Calculated properties

Q: What does HSE06 give for a N atom occupying an O lattice site (site 2 of 8) in ordered Cd₀.₅Zn₀.₅O (P3m1) (x_N = 12.5%) (remark: doubtful)?
A: The total spin magnetic moment of the cell is 0.362 μ_B and the maximum local spin moment is 0.244 μ_B.

Q: What does PBEsol give for LiC (010) (Immm) (film thickness 7.2 Å)?
A: The conduction band minimum below the vacuum level is 3.64 eV.

Q: What does PBEsol give for SnZnTe₃ (112̄0) (R3m) (film thickness 4.2 Å)?
A: The E_vac − E_VBM is 4.95 eV.

Q: What does PBE+D3 give for ordered Sn₀.₅Ge₀.₂₅Si₀.₂₅ (P3m1)?
A: The computed E_gap (HOMO-LUMO) is 0.000 eV.

Task: estimate the revPBE+D3(BJ) result for a 2D sheet of SnSSe (P3m1) (3-layer) (remark: doubtful).
Answer: conduction band minimum below the vacuum level 4.88 eV

Q: What does PET-MAD-S 1.6 (machine-learned potential) give for a neutral Zr vacancy defect in ZrHfGe₂S₂ (P4mm) (24-atom supercell, elemental reference states)?
A: The energy of formation is 3.90 eV.

Task: estimate the r2SCAN result for Ni₃FeB₄ (Amm2) (remark: doubtful: it includes the strain energy of another functional's geometry).
Answer: formation energy -0.24 eV/atom

Q: What does PBE give for a N atom occupying an O lattice site in CuO (cupric oxide) (P4₂/mmc) (x_N = 25%)?
A: The near-Fermi-level density of states (DOS, window half-width ≈ 0.4 eV) is 0.461 states/eV per atom.

Task: estimate the HSEsol result for ordered Mg₀.₇₅Zn₀.₂₅O (R3̄m).
Answer: computed largest energy gap near the Fermi level 5.080 eV and computed E_gap (HOMO-LUMO) 5.080 eV

Q: What does PBE give for a 2D sheet of ordered W₀.₅Mo₀.₅S₂ (Pmmn) (2-layer)?
A: The conduction band minimum below the vacuum level is 3.99 eV.

Task: estimate the PBE result for a film, in (010) orientation, of AgCa₂Si (about 8 Å thick, orientation given in the ordered crystal's axes, with mercury in place of the outermost silver).
Answer: average distance from each atom to its closest neighbor 2.858 Å, thickness d from the bottommost to the topmost atom 6.123 Å and substituent–host nearest-neighbor distance in the film 2.589 Å

Task: estimate the PBEsol result for ordered Sc₀.₇₅Al₀.₂₅N (C2/m).
Answer: computed minimum direct band gap 1.281 eV

Task: estimate the PET-OMat-S (machine-learned potential) result for a Zn atom occupying a Co lattice site in B20 cobalt monogermanide (P2₁3) (1-in-16 replacement).
Answer: energy of substitution 1.49 eV

Q: What does PBEsol give for a (010)-oriented surface of InBr (indium(I) bromide) (Cmcm) (film thickness 6.0 Å)?
A: The specific surface energy is 0.13 J m-2.

Task: estimate the rSCAN result for W₃Ge₂Si₄ (001) (C2/m) (film thickness 18.0 Å) (remark: doubtful: it includes the strain energy of another functional's geometry).
Answer: specific surface energy 2.76 J m-2

Task: estimate the r2SCAN result for NiCoGeSi (010) (Pmc2₁) (film thickness 5.9 Å) (remark: doubtful: it includes the strain energy of another functional's geometry).
Answer: specific surface energy 2.14 J m-2